DFT results

Co [Cmcm], no spin by PBEsol -> theoretical band gap 0.00 eV [experiment: Co (P63/mmc): band gap = 0 eV (a metal, no gap)]
Cs2SrSe2O8 [R-3m] by DD-RSH-CAM -> theoretical band gap 8.79 eV
Co₂Fe₂Ni₃ [Cm], constrained to the Co₂Pd₂Ni₃ lattice by HISS -> magnetic moment 1.80 μB/atom
Ag8Al2P [C2/m], on the lattice of Pd8Al2P by r2SCAN -> density of states within about 0.4 eV of the Fermi level 0.282 states/eV per atom
C₇H₇IO₄ [P-1] by HSE06+D3 -> volume 11.6 Å³/atom
Co₃AgCu₃ [I4mm] by EAM (force field) (remark: without LO-TO splitting) -> highest zone-center phonon 295 cm-1
Ca₄PdCuZn₂ [P-6m2] by r²SCAN+D3(BJ) (remark: without LO-TO splitting) -> highest zone-center phonon 229 cm-1
La₂S₂HF [P-6m2] by PBEsol -> lowest optical phonon at the zone centre (negative if imaginary) 90.59 cm⁻¹, mean electronic relative permittivity 6.755, long-wavelength refractive index (mean over directions) 2.599, birefringence (extraordinary less ordinary index) -0.022
gold(III) chloride [P2₁/c] by RS-DDH -> theoretical smallest direct gap 2.697 eV
TiTa₂S₂Se₄ [P3m1] by rev-vdW-DF2 -> formation energy -0.97 eV/atom
Cd5ZnS2Te4 [Cm], -1.5% biaxial strain in the (001) plane by r2SCAN -> electron effective mass 0.11 m_e
InPd₂SnBi [C2/m] by HSE06 -> volume 22.5 Å³/atom
SrVF₆ [Fm-3m] by PBEsol -> lowest optical phonon at the zone centre (negative if imaginary) 13.99 cm⁻¹
ZrPt₂S₂Se₄ [Cm] by r²SCAN+D3(BJ) -> volume 21.8 Å³/atom
NaPb₄Ta₃O₁₂ [Im-3m] by vdW-DF2 (remark: doubtful: it includes the strain energy of another functional's geometry) -> formation energy -2.35 eV/atom
Nb₃CrAl₂C₂ [P3m1] by PBEsol -> density 6.297 g/cm³, mean distance to the nearest neighbour 2.265 Å, lattice constant a 3.040 Å, lattice constant c 13.47 Å, mean distance from the Nb site to its 3 nearest neighbours 2.163 Å